Formula, Symmetry, Case, Functional, Remark, Result
"model native oxide of Mo: a-MoO3, 4.1 OH nm⁻²", -, "reaction O-[C6H11]* + HfCl4 → O-HfCl3* + [C6H11]Cl at a full inhibitor layer of 3-hexyne (bound by hexyne + H* → C6H11*; 2.7 per nm²), surface cell area 1.46 nm², p = 10 Pa", transition-state theory on r2SCAN+rVV10, "not checked against measurements; from a constrained structure, not a true saddle; its electronic state is in doubt; one patch of a glass that a learned potential made; other bonds change too; with estimated vibrations", "log10 of the net rate per site in s⁻¹, ignoring competing reactions (150 °C) 4.1; log10 of the net rate per site in s⁻¹, ignoring competing reactions (250 °C) 3.8; log10 of the net rate per site in s⁻¹, ignoring competing reactions (350 °C) 3.3"
β-Si3N4(0001) termination carrying 6.0 NH2 + 6.0 NH per nm², -, "F atom (in F5Mo; bonded to Mo; 4.0 Å above the adsorbate-free surface's top heavy atom) of reacted MoF6 (split into F5H2MoN (with NH2 from the slab, with no bond to the surface) and F (on Si)), adsorbed at a surface density of 0.67 × 10¹⁴ per cm²", HSE06 ΔSCF on r2SCAN+rVV10 geometries, "not checked against measurements; other products may be lower; less sure, as electrons probably drifted into a level that the hole pulls down; a charge-transfer final state, so the main line may lie higher", core-level F 1s binding-energy shift (relative to F bonded to Mo in gaseous MoF6) -4.72 eV
the gas-phase addition WOCl4 + HCl → W(OH)Cl5, -, -, ωB97X-D3(BJ), -, Hirshfeld charge on the W in the first reactant 0.69 e; H-Cl distance (reacting bond in the second reactant) 1.28 Å; H-Cl Mayer bond order (reacting bond in the second reactant) 0.99
gas-phase reaction Ru(CH3)Cp(CO)2 → RuCp(CO)2 + CH3, -, -, ωB97M(2)//PBE0-D3(BJ), not checked against measurements, reaction enthalpy at 298 K 246.1 kJ/mol
hydroxylated m-HfO2(001) surface at a bridging OH coverage of 7.6 nm⁻², -, "band of the symmetric C-H stretch of CH3 bonded to Si (3 modes per cell) at the reacting site after the step O-H* + SiMe3(NMe2) → O-SiMe3* + HNMe2, supercell cross-section 1.1 nm²", GGA-PBEsol, "not checked against measurements; the product may have lower forms; rough, from few k-points", "infrared intensity (per cell, summed over both in-plane directions) 10 km/mol"
dissociation of adsorbed CH2NH into adsorbed CHNH and H on the Al/Ni-terminated NiAl(110) surface, -, -, optB88-vdW//rev-vdW-DF2, not checked against measurements, reaction energy (each species adsorbed separately) 0.09 eV
cubic metallic silver, Fm-3m, "impurity-diffusion jump of one aluminum atom into a neighboring silver vacancy, jump distance 2.9 Å, fractional displacement (0, 0.5, 0.5)", RPBE + a wind-force scattering model, the same calculation in r2SCAN missed its lab check, "electron-wind coefficient K, the wind's effective charge times the resistivity (negative if pushed along the electron flow) (current along the jump) -303 μΩ cm"
TiAl3, I4/mmm, "B trapped at a vacancy of Ti, B next to 5 Al and 3 Ti, host Al displaced off the lattice sites, including the vacancy's formation, B taken from α-rhombohedral B, removed Ti referred to the pure element", r2SCAN+rVV10 on rescaled r2SCAN geometries, not checked against measurements; a site further from the vacancy may bind it more, solution energy (without zero-point energy) 3.57 eV
"Si(001) 2×1 surface with the first layer replaced by Ge, without co-adsorbates", -, "reaction SiH2* → SiH* + H* (decomposition of an adsorbed fragment; the group's H moves to a surface Ge atom that is two bonds from its site) bridging the two atoms of one dimer (Ge and Ge), periodic surface cell, 2.36 nm²", HSE06-D3(BJ)//r2SCAN+rVV10, r2SCAN+rVV10 missed its lab check on barriers; the path was followed in a higher electronic state, activation barrier 1.42 eV; reverse barrier 0.84 eV
"model SiOCH: methylated a-SiO2, 2.8 Si-CH3 nm⁻², 1.4 OH nm⁻²", -, "reaction [C4H11NSi]H* + RuO4 → [C4H11NSi]ORuO2(OH)* at a full inhibitor layer of bis(dimethylamino)dimethylsilane (bound by SiMe2(NMe2)2 + H* → SiC4H12N* + C2H7N; 0.7 per nm²), simulation cell cross-section 1.45 nm²", r2SCAN+rVV10, not checked against measurements; one patch of a glass that a learned potential made; the slab may have a lower form, transition-state energy (relative to the separated reactants) -0.18 eV; activation barrier (from the adsorbed state) 0.38 eV; reaction energy (from the separated reactants to the adsorbed products) -1.50 eV
H2S on clean Nb(110), -, molecularly adsorbed at 0.81 per nm², r2SCAN+rVV10, "at best metastable, as a reacted form is lower in r2SCAN+rVV10", shortest bond from adsorbate S to surface Nb 2.53 Å; largest change in S-H bond length on adsorption 0.022 Å
free pair of neutral rubidium and lead atoms, -, "pair energy minus the sum of the isolated-atom energies, lowest state found", scalar-relativistic Hartree-Fock, "not checked against measurements; lacks spin-orbit coupling, which matters here", interaction energy (1.8 Å apart) 16.92 eV; interaction energy (2 Å apart) 9.267 eV; interaction energy (2.2 Å apart) 5.166 eV; interaction energy (2.4 Å apart) 2.587 eV; interaction energy (2.6 Å apart) 0.974 eV; interaction energy (2.8 Å apart) 0.017 eV
tetragonal CuZr2, I4/mmm, crystal structure from r2SCAN, PBEsol + Boltzmann transport with a constant mean free path, not checked against measurements; the lattice has imaginary phonons at 295 K in one or more functionals, "transverse orbital magnetoresistance Δρ/ρ (averaged over three axes, with field times mean free path at 100 T nm) 2.0 %; transverse orbital magnetoresistance Δρ/ρ (averaged over three axes, with field times mean free path at 1000 T nm) 45 %; longitudinal orbital magnetoresistance Δρ/ρ (averaged over three axes, with field times mean free path at 100 T nm) 1.1 %; longitudinal orbital magnetoresistance Δρ/ρ (averaged over three axes, with field times mean free path at 1000 T nm) 18 %"
gaseous NiHCl, -, name: chlorohydridonickel, r2SCAN-D4//ωB97X-D3(BJ), not checked against measurements, vertical ionization energy 10.73 eV; adiabatic ionization energy (the cation is rearranged) 8.84 eV; vertical electron affinity 2.18 eV; adiabatic electron affinity 2.34 eV; anion vertical detachment energy 2.55 eV
amorphous Ga2O3, -, "Ga atom (neighbours O at 1.85, 1.88, 1.90 and 1.96 Å; nearest metal Ga at 2.99 Å; 3.76 Å from the defect) at an O vacancy (charge +1; the missing O was bonded to 3 Ga; nearest metals Ga at 1.7 Å, Ga at 1.7 Å, Ga at 1.8 Å, Ga at 3.7 Å and Ga at 3.7 Å)", HSE06 on r2SCAN geometries, a learned potential made the glass; this form is never the stable one in HSE06, net s spin on the atom (in its PAW sphere) 0.005 electrons; net p spin on the atom (in its PAW sphere) 0.005 electrons; net d spin on the atom (in its PAW sphere) 0.001 electrons
"H-passivated Si(110) slab, one H per top Si atom, with 0.8 HCl per square nanometre adsorbed on it", -, 1.25 nm^2 surface supercell, r2SCAN+rVV10, "a rebuilt layer, which a real surface needn't reach; from a provisional projection", mean ICOHP of the intact back bonds to Si before the modification (surface Si bonded to 1 Cl of the added atoms) -5.56 eV; mean ICOHP of the intact back bonds to Si after the modification (surface Si bonded to 1 Cl of the added atoms) -5.60 eV
Co(Me-amd) adsorbed on Si-terminated CoSi2(111), -, "Me-amd: N,N'-dimethylacetamidinate", rev-vdW-DF2, -, net Bader charge on the adsorbate -0.67 e; work function change on adsorption (one adsorbate per 1.12 nm²) -1.39 eV; highest harmonic wavenumber of the adsorbate 3086 cm-1
the fourth transition state in the aqueous cleavage of the Si-O bond of Si(OSiH3)2(NH2)-OSiH3 (a cluster model of silicon oxynitride) by HF with H3O⁺, -, "3 further explicit waters, etchant at 1 mol/L, its parts already together, associative path; at this point: Si-O breaks", B3LYP-D4/C-PCM, -, Si-O distance (bond to the leaving group) 3.113 Å; magnitude of the imaginary frequency 47 cm-1
Mo(110) with half a monolayer of O adsorbed at three-fold hollows in a (2×1) pattern, -, "surface Mo atom (bonded to O and 10 Mo, and to C of the adsorbate; 1.0 Å below the adsorbate-free surface's top heavy atom) beside reacted InMe3 (split into CH3In (on Mo) and 2 × CH3 (on Mo)), adsorbed at a surface density of 0.89 × 10¹⁴ per cm²", r2SCAN ΔSCF on r2SCAN+rVV10 geometries, "its lab check passed, but had no case like this; other products may be lower", "core-level Mo 3d5/2 binding energy (from the Fermi level, calibrated to one measured line) 228.15 eV; core-level Mo 3d5/2 binding-energy shift (relative to the substrate's own line) 0.26 eV; initial-state part of the Mo 3d5/2 shift (relative to the substrate's own line) 0.32 eV; final-state (screening) part of the Mo 3d5/2 shift (relative to the substrate's own line) -0.06 eV"
non-crystalline In-Ga oxide of metal composition In:Ga = 1:5, -, "O atom (neighbours Ga at 1.78 Å (which has 3 O), In at 2.09 Å (6 O), In at 2.19 Å (6 O); 3.19 Å from the defect) at an O vacancy holding one H (charge 0; as H on metal; the missing O was bonded to 1 In and 2 Ga; nearest metals In at 1.9 Å, Ga at 2.0 Å, Ga at 2.3 Å, Ga at 3.2 Å and Ga at 3.6 Å)", r2SCAN meta-GGA, a learned potential made the glass; this form is never the stable one in HSE06, net s spin on the atom (in its PAW sphere) 0.002 electrons; net p spin on the atom (in its PAW sphere) 0.044 electrons
adsorbate-free Co (0001) facet, -, "surface Co atom (bonded to 9 Co, and to C of the adsorbate; level with the adsorbate-free surface's top heavy atom) beside reacted PhSH (split into C6H5S (on Co) and H (on Co)), adsorbed at a surface density of 1.19 × 10¹⁴ per cm²", RPBE ΔSCF on r2SCAN+rVV10 geometries, "its lab check passed, but had no case like this; other products may be lower; about the mean of a spin-split line", core-level Co 2p3/2 binding-energy shift (relative to the substrate's own line) -0.18 eV
reaction TiCl2Br2(g) + e⁻ → TiClBr2⁺(g) + Cl⁻(g) + e⁻, -, -, B2GP-PLYP-D3(BJ)//ωB97X-D3(BJ), not checked against measurements, thermochemical threshold energy at 0 K 9.03 eV
zircon (ZrSiO4), -, "N substituting for O (N_O), charge -1, atom: O with 1 Si at 1.64 Å and 2 Zr at 2.08 to 2.32 Å, 2.5 Å from the defect", HSE06 ΔSCF on r2SCAN geometries, such values missed their lab check, core-level O 1s binding-energy shift (relative to the perfect crystal) -0.66 eV
gaseous WF2⁻, -, "quartet, anion of: tungsten difluoride", ωB97X-D3(BJ), a ground state's spin is unsure, zero-point energy 0.080 eV
gaseous SiHBr2, -, name: dibromosilyl radical, ωB97X-D3(BJ), -, zero-point energy 0.284 eV
bare (111) face of copper, -, "inhibitor layer of 1,3-dimethylimidazol-2-ylidene (bound by IMe → C5H7N2* + ½ H2), simulation cell cross-section 1.48 nm²", optB88-vdW//r2SCAN+rVV10, r2SCAN+rVV10 missed its lab check on layers' densities and losses, saturation coverage (until sites run out or further molecules gain over 0.8 eV less than the first) 3.4 molecules per nm²
hydrogen at the coincidence-site-lattice interface between ruthenium (0001) and titanium (0001), -, "most stable site, 1 solute atom per 1.01 nm² of interface area, commensurate at 16:13 surface cells, rotation 13.9°, ε(Ti) = 2.2% and 2.2%", r2SCAN meta-GGA, "an idealized interface, with no sites tried inside the Ti", shortest H-Ti distance from the solute 1.85 Å; Hirshfeld magnetic moment of the H solute 0.00 μB; Voronoi volume of the H solute 10.6 Å³
"C-doped Si (Fd-3m, 3.9×10²⁰ cm⁻³, 0.781 at.% substitutional C)", -, "neutral dopant in a -43m configuration, repeated periodically, cell clamped at the dopant-free r2SCAN lattice", r2SCAN meta-GGA, not checked against measurements, mean nearest-neighbor distance of C 2.029 Å; displacement of C from the lattice site 0.00 Å; mean nearest-neighbor distance of the replaced atom in the undoped host 2.357 Å
gas-phase reaction BMe2(OEt) → BMe2(OH) + C2H4, -, -, ωB97M(2)//PBE0-D3(BJ), not checked against measurements, reaction enthalpy at 298 K 60.0 kJ/mol
Ru, P63/mmc, "free-standing 0.7 nm thick (10-10) film, 6 atomic layers, both faces Ru-terminated and cut 0.78 Å above the next layer, with 8.7 N atoms/nm² adsorbed in an ordered layer on the top face", r2SCAN meta-GGA, "magnetic here, unlike the bulk, perhaps spuriously", height of N above the film's highest atom 0.86 Å; shortest distance from adsorbed N to Ru 1.90 Å
Rh(111) carrying one adatom, -, "reaction Rh* + 2 HCl(g) + PMe3(g) → RhCl2(PMe3)(g) + H2(g) at the added Rh atom (originally bonded to 3 Rh), 1.55 nm^2 surface supercell", RPBE//r2SCAN+rVV10, not checked against measurements; its electronic state is in doubt; r2SCAN+rVV10's magnetism here may be an artefact, overall reaction energy per atom removed -1.25 eV
"InGaZnO4 (amorphous, quench rate = 270 K/ps)", -, "O atom (bonded to 1 In, 1 Ga and 1 Zn; 3.53 Å from the defect) at interstitial H (charge -1; as a hydroxyl; nearest metals Zn at 2.4 Å, Zn at 2.4 Å, In at 2.5 Å, Ga at 2.6 Å and In at 2.6 Å)", r2SCAN meta-GGA, "such values missed their lab check; a learned potential made the glass; metals trap two of the electrons, and in HSE06 such forms are almost never as stable as charge +1; the sign means little, as η is near 1", quadrupole coupling C_Q of ¹⁷O 5.52 MHz; field-gradient asymmetry η 0.95